ZrNbO4 (P-4m2), +1.5% biaxial strain in the (001) plane
functional: revTPSS
calculated energy gap: 0.00 eV

TaSbO5 (I4mm), at 20 GPa
functional: DFT-PBEsol
lattice parameter a: 5.277 Å
unit cell dimension c: 7.849 Å
volumetric mass density: 5.814 g/cc
⟨d_NN⟩: 1.833 Å
shortest Ta–X distance (X in the first shell): 1.756 Å
maximum first-shell Ta–neighbour separation r_max: 1.881 Å

L10 NiFe (P4/mmm), +2% biaxial strain in the (001) plane, other dimensions held
functional: DFT-r2SCAN
net spin moment: 1.77 Bohr magnetons per atom
experiment: unstrained Fe0.5Ni0.5 (alloy, Fm-3m): saturation moment per atom 1.56 μB (single crystal, 300 K, disordered, volume magnetization)

tetragonal perovskite BaTiO3, uniaxially strained by +2.4% along [110], zero transverse strain
functional: DFT-PBEsol
lowest zone-centre optic mode frequency (negative when imaginary): -198.5 cm⁻¹
mean clamped-ion dielectric constant: 6.203
mean long-wavelength refractive index: 2.490
experiment: unstrained BaTiO3 (P4mm): electronic permittivity 5.4; unstrained BaTiO3 (perovskite, P4mm): refractive index 2.4

ordered Si0.5Ge0.5 (Iba2)
functional: DFT-PBEsol
lattice parameter a: 6.769 Å
b-axis lattice constant: 6.771 Å
unit cell dimension c: 6.771 Å
volumetric mass density: 4.312 g/cc
⟨d_NN⟩: 2.386 Å
shortest Si–X distance (X in the first shell): 2.372 Å

rock salt HfC, uniaxially strained by +1.5% along [001], zero transverse strain
functional: WC
near-Fermi-level density of states (DOS, window half-width ≈ 0.2 eV): 0.146 states/eV per atom

BiScN2 (C2/m)
functional: PET-MAD-S 1.6+D3(BJ) (machine-learned potential)
remark: without LO-TO splitting
highest phonon wavenumber at q = 0 (without LO–TO splitting): 542 cm⁻¹

LaBi2AlO6 (R3)
functional: PET-OMat-S (machine-learned potential)
elastic stiffness coefficient c11: 136.2 GPa
elastic stiffness coefficient c12: 133.9 GPa
elastic stiffness coefficient c13: 48.85 GPa
elastic stiffness coefficient c33: 111.6 GPa
elastic stiffness coefficient c44: 13.17 GPa

HgZnSe2 (R3m)
functional: DFT-PBE
calculated energy gap: 0.00 eV

ordered LiCl0.5I0.5 (R-3m)
functional: DFT (LDA)
remark: without LO-TO splitting
highest phonon wavenumber at q = 0 (without LO–TO splitting): 356 cm⁻¹

PbSnSe2 (R-3m)
functional: DFT-r2SCAN
lattice parameter a: 4.312 Å
unit cell dimension c: 21.14 Å
volumetric mass density: 7.078 g/cc
⟨d_NN⟩: 3.034 Å
shortest Sn–X distance (X in the first shell): 3.018 Å
maximum first-shell Sn–neighbour separation r_max: 3.018 Å

Al9PtNi2 (P4/mmm)
functional: PET-OMat-S (machine-learned potential)
atomic volume: 14.3 Å³ per atom

ZnGeN2 (P-6m2)
functional: PBE+D3(BJ)
near-Fermi-level density of states (DOS, window half-width ≈ 0.2 eV): 0.371 states/eV per atom

Ba2RuNbO6 (P4/mmm), +3% biaxial strain in the (001) plane
functional: LDA (VWN)
near-Fermi-level density of states (DOS, window half-width ≈ 0.2 eV): 0.396 states/eV per atom
spin polarization ratio near the Fermi energy: -18.47 %
maximum site-projected spin moment: 0.707 μ_B

InSc2Al3N6 (Amm2)
functional: PET-OMAD-S+D3(BJ) (machine-learned potential)
lowest zone-centre optic mode frequency (negative when imaginary): 83.35 cm⁻¹

Na2TiCl6 (Fm-3m)
functional: LAK
remark: doubtful: it includes the strain energy of another functional's geometry
ΔE_f: -1.94 eV/atom